- Ru (0001), bare, reaction HfCp2Cl2 → C10H9Cl2Hf* + H* (by C-H scission; HfCp2Cl2 = dichlorobis(cyclopentadienyl)hafnium) at a full inhibitor layer of bis(dimethylamino)dimethylsilane (bound by SiMe2(NMe2)2 → SiC6H17N2* + ½ H2; 1.9 per nm²), 1.57 nm² cell, gas at 10 Pa: transition-state theory on optB88-vdW//r2SCAN+rVV10 (remark: not checked against measurements; an unconfirmed saddle; the inhibitors move aside, over an unknown barrier; with estimated vibrations) Arrhenius activation energy referenced to the adsorbed state at 250 °C 1.54 eV, log10(k/s⁻¹) from the adsorbed state at 250 °C -2.6, log10 of the reverse rate constant in s⁻¹ at 250 °C 5.4, log10 of the reactive sticking probability at 250 °C -13.6
- Cu_4 on clean Ge(100)-p(2×2) with buckled dimers, lowest form found, unreacted with the surface: PBEsol (remark: the same calculation in r2SCAN+rVV10 missed its lab check; may include a change of the surface itself; an atom lies within the surface) per-atom energy with the bulk metal as zero 0.73 eV, per-atom atomisation energy of the adsorbed cluster into gas-phase atoms, leaving the clean slab 3.34 eV, reaction energy for dissociation into adsorbed fragments of 2 and 2 atoms -0.78 eV
- TiN(111), with a full layer of O in the places of the next N, after adsorbing 12.9 F per nm², 0.93 nm² cell: r2SCAN+rVV10 (remark: a rebuilt layer, which a real surface needn't reach; from a provisional projection) mean F-Ti ICOHP for added F bonded to 1 Ti -6.55 eV, mean F-Ti bond order (ICOBI) for added F bonded to 1 Ti 1.00
- the aqueous cleavage of the Ge-O bond of Ge(OH)3-OGeH3 (a cluster model of GeO2) by HF, 3 further explicit waters, etchant at 1 mol/L, associative path: ωB97M-V/SMD//B3LYP-D4 (remark: this method missed its lab check) overall free-energy barrier ΔG‡ (25 °C, largest climb from the reactants or any earlier minimum) 43.2 kJ/mol, log10(k_Eyring/s⁻¹) per bond at 25 °C with 1 mol/L etchant 5.2, dilute-limit log k at 25 °C (k = second-order Eyring rate constant per bond in M⁻¹ s⁻¹) 5.2
- CH₃CNCH₃(ads) → CH₃CNCH₂(ads) + H(ads) on IrAl(110) with mixed Al/Ir termination: RPBE//rev-vdW-DF2 (remark: a stray imaginary mode, so a lower structure may lie near) activation energy (E_a) relative to the adsorbed reactant state 1.19 eV
- amorphous SiO₂ with a surface OH concentration of 4.1 per nm², reaction O-SiH(NMe2)2* → O-SiH(NMeCH2)* + HNMe2 (hydrogen transfer between ligands; following O-H* + SiH(NMe2)3 → O-SiH(NMe2)2* + HNMe2; the grafted Si is bonded to one O of the surface), 1.45 nm² cell: rev-vdW-DF2//r2SCAN+rVV10 (remark: not checked against measurements; one patch of a glass that a learned potential made) reaction energy to the separated products at the best site found 2.54 eV
- originally adsorbate-free Si(100) with buckled dimer rows in p(2×2) order, with 6.8 HCl nm⁻² added by adsorption, removal of one surface atom as SiCl2(g), 1.18 nm² cell: r2SCAN+rVV10 (remark: not checked against measurements; a rebuilt layer, which a real surface needn't reach; an upper bound) removal energy at the easiest site found, with any ligands taken from the surface 1.94 eV
- the gas-phase dissociative ionization e⁻ + BMe2(NHtBu) → BMe(NHtBu) + CH3⁺ + 2 e⁻: r2SCAN-D4//ωB97X-D3(BJ) (remark: not checked against measurements) thermochemical reaction threshold ΔE(0 K) 14.07 eV
- GeS → Ge + S (gas phase): CCSD(T)//ωB97X-D3(BJ) (remark: not checked against measurements; an atom's spin-orbit lowering may be too small) ΔE_diss(0 K) 5.58 eV
- OH-terminated amorphous Ta₂O₅ (4.7 OH nm⁻²), MoOF4 adsorbed, 1.27 nm² cell: transition-state theory on HSE06-D3(BJ)//r2SCAN+rVV10 (remark: not checked against measurements; includes a surface proton's move; one patch of a glass that a learned potential made; the slab has a lower form) Arrhenius activation energy of molecular desorption at 250 °C 1.74 eV, lg(k_des/s⁻¹), molecular desorption, T = 150 °C -2.4, lg(k_des/s⁻¹), molecular desorption, T = 250 °C 1.5, lg(k_des/s⁻¹), molecular desorption, T = 350 °C 4.2, lg(k_des/s⁻¹), molecular desorption, T = 450 °C 6.1
- gas-phase dissociative ionization e⁻ + pyrazine → C4H3N2 (SMILES [c]1cnccn1) + H⁺ + 2 e⁻: CCSD(T)//ωB97X-D3(BJ) thermochemical reaction threshold ΔE(0 K) 18.19 eV
- HfZrO₄ [Cmmm], Si interstitial (Siᵢ): DD-RSH-CAM (remark: a lower state may be missing; this method missed its lab check) (+4/+2) transition level above the valence band 5.04 eV, (+4/+2) transition level below the conduction band 1.41 eV, (+2/-2) transition level above the valence band 5.47 eV, (+2/-2) transition level below the conduction band 0.98 eV, (-2/-4) transition level above the valence band 5.66 eV, (-2/-4) transition level below the conduction band 0.79 eV